DFT results

Compound	Case	Functional	Remark	Result
regular Si-O bond near the interface of HfO2/SiO2 on Si(001)	1.7 Å into the amorphous SiO2 from interface 1, the upper (001) face of Si against SiO2, total charge 0, reaction: among the atoms of Si-O + H2O, a step that breaks Hf-O and O-H and forms O-H and Si-O	RPBE	one path at one site in one model; not checked against measurements	energy of the initial state relative to the neutral site alone and H2O in the gas -0.99 eV; energy of the final state relative to the neutral site alone and H2O in the gas 1.34 eV
host Zn-O bond close to the interface of an amorphous Al2O3 film on amorphous InGaZn4O7	0.1 Å into the amorphous InGaZn4O7 from interface 2, total charge 0, reaction: Zn-O + H2O → Zn-OH + H-O	HISS	one path at one site in one model; the bonds that change differ from those named; an end point may not be fully relaxed; not checked against measurements	energy of the initial state relative to the neutral site alone and H2O in the gas 0.36 eV
regular Hf-O bond near the interface of orthorhombic Hf0.5Zr0.5O2(100) on amorphous SiO2	0.2 Å into the orthorhombic Hf0.5Zr0.5O2 from interface 1, total charge 0, reaction: among the atoms of Hf-O + H2O, a step that breaks Hf-O, O-Si and O-H and forms O-H	r2SCAN+rVV10	one path at one site in one model; not checked against measurements	energy of the initial state relative to the neutral site alone and H2O in the gas -1.24 eV; energy of the final state relative to the neutral site alone and H2O in the gas -1.01 eV